DFT results

## Cu4Au3Zn2 in No. 2
r2SCAN results
plasma frequency ω_p: 8.02 eV
rms Fermi velocity ⟨v_F²⟩^(1/2): 11.3 ×10⁵ m/s
ρ·λ: 8.88 ×10⁻¹⁶ Ω m²
ω_p,min: 7.47 eV
maximum Drude plasma frequency: 8.46 eV
ρλ along the most favorable axis: 8.07 ×10⁻¹⁶ Ω m²

## CePdSn in Pnma
r2SCAN results
perceptual lightness L*: 75
a*: 0.00
CIELAB b*: 8
CIELAB chroma C*: 8